- monoclinic strontium silver scandium sulfide Sr$_2$Ag$_5$ScS$_6$ (C2/m): r2SCAN meta-GGA bulk modulus 65 GPa
- monoclinic GaAgOS (P2$_1$/c): HSE06 hybrid DFT calculated least direct gap 1.81 eV, density 5.00 g/cm³, energy above competing phases 93 meV/atom
- YZr4Ru5 (P4/mmm): r2SCAN meta-GGA density 8.95 g/cm³, energy above competing phases -5 meV/atom, cohesive energy 6.50 eV/atom, states at Fermi level 0.26 per eV per atom
- rhombohedral hafnium molybdenum carbide Hf$_3$MoC$_4$ (R$\bar{3}$m): G0W0@r²SCAN lifetime of electrons at 2 eV by G0W0 7.0 fs, inelastic mean free path of electrons at 2 eV by G0W0 3.5 nm, inelastic mean free path of electrons at 5 eV by G0W0 1.53 nm, lifetime of holes at 2 eV by G0W0 11.8 fs, inelastic mean free path of holes at 2 eV by G0W0 6.2 nm
- tetragonal Li$_6$Si$_2$O$_7$ (P$\bar{4}$2$_1$m): at 0 K, r²SCAN largest clamped Pockels coefficient r 0.11 pm/V, largest clamped n³r over the permittivity along the field 0.06 pm/V, clamped n³r in the best direction 0.452 pm/V
- tetragonal Ag-Au-Zn compound Ag$_2$Au$_3$Zn$_3$ (P4mm): r2SCAN meta-GGA energy of formation -0.15 eV per atom
- B2 ScIr (Pm-3m): r2SCAN meta-GGA lowest plasma frequency of any direction 3.57 eV, highest plasma frequency of any direction 3.57 eV, plasma frequency along a 3.57 eV, plasma frequency along b 3.57 eV, plasma frequency along c 3.57 eV, root-mean-square Fermi velocity 6.76 10⁵ m/s
- PdAl (P213): phonons alone in r²SCAN, at 300 K mean free path of electrons at 300 K in r2SCAN, with any correction for spin-orbit coupling 15.3 nm, phonon-limited resistivity at 300 K in r2SCAN, with any correction for spin-orbit coupling 13.36 μΩ cm
- ternary skutterudite Ge$_3$Ir$_2$Se$_3$ (R$\bar{3}$): r²SCAN, of the electrons alone, at long wavelengths birefringence 0.022, refractive index 3.684
- orthorhombic In$_5$As$_3$Se$_3$ (Pmm2): G0W0@r²SCAN, with spin-orbit coupling where it matters, averaged at 300 K, over all directions mean hole mass by G0W0 1.066 mₑ
- Ba3ZnO4 (P21/m): TASK calculated excess of the least direct gap over the band gap in TASK 0.03 eV
- ThOSe (P4/nmm): r2SCAN meta-GGA energy of formation -3.23 eV per atom